At the PET-MAD-S 1.6 (machine-learned potential) level, barium hafnium nitride (BaHfN2) (I-42d) shows an elastic constant C44 of 38.76 GPa, a ν_VRH of 0.356, a longitudinal sound velocity v_l (polycrystalline) of 4.207 km s⁻¹, a transverse elastic wave velocity in the polycrystal of 1.987 km s⁻¹ and an elastic-constant Debye temperature T_D of 249.6 K.
At the PET-MAD-S 1.6 (machine-learned potential) level, cesium zinc fluoride (Cs2ZnF4) (I4/mmm) shows an elastic constant C44 of 9.53 GPa, a ν_VRH of 0.309, a longitudinal sound velocity v_l (polycrystalline) of 3.342 km s⁻¹, a transverse elastic wave velocity in the polycrystal of 1.756 km s⁻¹ and an elastic-constant Debye temperature T_D of 219.8 K.
At the MACE-MPA-0 (machine-learned potential) level, LaNiRuSi2 (I-4m2) shows an elastic constant C44 of 75.52 GPa, a ν_VRH of 0.279, a longitudinal sound velocity v_l (polycrystalline) of 5.330 km s⁻¹, a transverse elastic wave velocity in the polycrystal of 2.951 km s⁻¹ and an elastic-constant Debye temperature T_D of 379.6 K.
At the MACE-MPA-0 (machine-learned potential) level, ordered CuGa0.5Al1.5 (P-4m2) shows an elastic constant C44 of 48.91 GPa, a ν_VRH of 0.296, a longitudinal sound velocity v_l (polycrystalline) of 5.649 km s⁻¹, a transverse elastic wave velocity in the polycrystal of 3.040 km s⁻¹ and an elastic-constant Debye temperature T_D of 399.1 K.
At the SevenNet-0 (machine-learned potential) level, BaHfRuAs2 (I-4m2) shows an elastic constant C44 of 15.51 GPa, a ν_VRH of 0.391, a longitudinal sound velocity v_l (polycrystalline) of 3.047 km s⁻¹, a transverse elastic wave velocity in the polycrystal of 1.289 km s⁻¹ and an elastic-constant Debye temperature T_D of 151.2 K.
At the MACE-MPA-0 (machine-learned potential) level, Hf3NbCN2 (I4mm) shows an elastic constant C44 of 120.6 GPa, a ν_VRH of 0.271, a longitudinal sound velocity v_l (polycrystalline) of 5.814 km s⁻¹, a transverse elastic wave velocity in the polycrystal of 3.257 km s⁻¹ and an elastic-constant Debye temperature T_D of 456.9 K.
At the DFT-PBEsol level, scandium rhodium indium silicide (Sc3RhIn3Si2) (P-62m) shows an elastic constant C44 of 78.27 GPa, a ν_VRH of 0.261, a longitudinal sound velocity v_l (polycrystalline) of 5.431 km s⁻¹, a transverse elastic wave velocity in the polycrystal of 3.088 km s⁻¹ and an elastic-constant Debye temperature T_D of 383.7 K.
According to PET-OMAD-S (machine-learned potential), cesium indium sulfide (CsInS2) (I-4m2) has an elastic constant C44 of 20.35 GPa, a ν_VRH of 0.273, a longitudinal sound velocity v_l (polycrystalline) of 3.601 km s⁻¹, a transverse elastic wave velocity in the polycrystal of 2.011 km s⁻¹ and an elastic-constant Debye temperature T_D of 218.4 K.
According to DFT (LDA), TaFeIrZn intermetallic (F-43m) has an elastic constant C44 of 136.8 GPa, a ν_VRH of 0.325, a longitudinal sound velocity v_l (polycrystalline) of 5.196 km s⁻¹, a transverse elastic wave velocity in the polycrystal of 2.645 km s⁻¹ and an elastic-constant Debye temperature T_D of 372.2 K.
At the PET-OMat-S (machine-learned potential) level, CdMn2SnO6 (R3) shows an elastic constant C44 of 43.77 GPa, a ν_VRH of 0.309, a longitudinal sound velocity v_l (polycrystalline) of 5.754 km s⁻¹, a transverse elastic wave velocity in the polycrystal of 3.026 km s⁻¹ and an elastic-constant Debye temperature T_D of 439.4 K.
According to AM05, PdSiTe (F-43m) has an elastic constant C44 of 10.47 GPa, a ν_VRH of 0.430, a longitudinal sound velocity v_l (polycrystalline) of 4.212 km s⁻¹, a transverse elastic wave velocity in the polycrystal of 1.480 km s⁻¹ and an elastic-constant Debye temperature T_D of 181.5 K.
According to SevenNet-l3i5 (machine-learned potential), erbium scandium oxide (ErScO2) (R-3m) has an elastic constant C44 of 35.65 GPa, a ν_VRH of 0.301, a longitudinal sound velocity v_l (polycrystalline) of 4.911 km s⁻¹, a transverse elastic wave velocity in the polycrystal of 2.622 km s⁻¹ and an elastic-constant Debye temperature T_D of 341.1 K.
According to PET-OMat-S (machine-learned potential), PdAuIn2 (P4/mmm) has an elastic constant C44 of 9.49 GPa, a ν_VRH of 0.452, a longitudinal sound velocity v_l (polycrystalline) of 3.077 km s⁻¹, a transverse elastic wave velocity in the polycrystal of 0.909 km s⁻¹ and an elastic-constant Debye temperature T_D of 114.6 K.
At the DFT-PBEsol level, ordered Cd0.2Hg0.8Se (I-4) shows an elastic constant C44 of 22.03 GPa, a ν_VRH of 0.372, a longitudinal sound velocity v_l (polycrystalline) of 3.057 km s⁻¹, a transverse elastic wave velocity in the polycrystal of 1.381 km s⁻¹ and an elastic-constant Debye temperature T_D of 151.4 K.
At the PET-OMAD-S (machine-learned potential) level, Al7P3Bi2Sb2 (R3m) shows an elastic constant C44 of 24.72 GPa, a ν_VRH of 0.299, a longitudinal sound velocity v_l (polycrystalline) of 4.636 km s⁻¹, a transverse elastic wave velocity in the polycrystal of 2.482 km s⁻¹ and an elastic-constant Debye temperature T_D of 279.5 K.
At the PET-MAD-S 1.6+D3(BJ) (machine-learned potential) level, indium aluminum oxide (InAlO3) (R32) shows an elastic constant C44 of 92.70 GPa, a ν_VRH of 0.295, a longitudinal sound velocity v_l (polycrystalline) of 7.565 km s⁻¹, a transverse elastic wave velocity in the polycrystal of 4.078 km s⁻¹ and an elastic-constant Debye temperature T_D of 619.9 K.
According to PET-OMAD-S (machine-learned potential), TiZn2Sn intermetallic (P4/mmm) has an elastic constant C44 of 65.44 GPa, a ν_VRH of 0.253, a longitudinal sound velocity v_l (polycrystalline) of 4.889 km s⁻¹, a transverse elastic wave velocity in the polycrystal of 2.811 km s⁻¹ and an elastic-constant Debye temperature T_D of 367.0 K.
According to DFT (LDA), CaNi3Al2 intermetallic (P6/mmm) has an elastic constant C44 of 79.62 GPa, a ν_VRH of 0.258, a longitudinal sound velocity v_l (polycrystalline) of 6.581 km s⁻¹, a transverse elastic wave velocity in the polycrystal of 3.759 km s⁻¹ and an elastic-constant Debye temperature T_D of 515.4 K.
According to SevenNet-0 (machine-learned potential), Cu3S2Se (R3m) has an elastic constant C44 of 13.64 GPa, a ν_VRH of 0.418, a longitudinal sound velocity v_l (polycrystalline) of 4.487 km s⁻¹, a transverse elastic wave velocity in the polycrystal of 1.684 km s⁻¹ and an elastic-constant Debye temperature T_D of 214.4 K.
At the SevenNet-0 (machine-learned potential) level, calcium platinum gold phosphide (Ca2PtAuP2) (P-6m2) shows an elastic constant C44 of 14.06 GPa, a ν_VRH of 0.400, a longitudinal sound velocity v_l (polycrystalline) of 3.682 km s⁻¹, a transverse elastic wave velocity in the polycrystal of 1.505 km s⁻¹ and an elastic-constant Debye temperature T_D of 184.3 K.
At the PET-MAD-S 1.6 (machine-learned potential) level, barium titanium nitride (BaTiN2) (I-42d) shows an elastic constant C44 of 24.24 GPa, a ν_VRH of 0.376, a longitudinal sound velocity v_l (polycrystalline) of 5.134 km s⁻¹, a transverse elastic wave velocity in the polycrystal of 2.292 km s⁻¹ and an elastic-constant Debye temperature T_D of 299.5 K.
According to PET-OMAD-S (machine-learned potential), Mo3TiC2Sn2 (P3m1) has an elastic constant C44 of 74.89 GPa, a ν_VRH of 0.322, a longitudinal sound velocity v_l (polycrystalline) of 5.377 km s⁻¹, a transverse elastic wave velocity in the polycrystal of 2.756 km s⁻¹ and an elastic-constant Debye temperature T_D of 377.5 K.
At the DFT-PBEsol level, lutetium vanadium nitride (LuVN2) (P6_3/mmc) shows an elastic constant C44 of 175.4 GPa, a ν_VRH of 0.220, a longitudinal sound velocity v_l (polycrystalline) of 6.907 km s⁻¹, a transverse elastic wave velocity in the polycrystal of 4.136 km s⁻¹ and an elastic-constant Debye temperature T_D of 625.4 K.
At the PET-MAD-S 1.6 (machine-learned potential) level, ordered In0.25Ga0.75P0.5Sb0.5 (P-4m2) shows an elastic constant C44 of 45.37 GPa, a ν_VRH of 0.256, a Vickers hardness predicted by an empirical model of 5.159 GPa, a longitudinal sound velocity v_l (polycrystalline) of 4.533 km s⁻¹, a transverse elastic wave velocity in the polycrystal of 2.597 km s⁻¹ and an elastic-constant Debye temperature T_D of 290.7 K.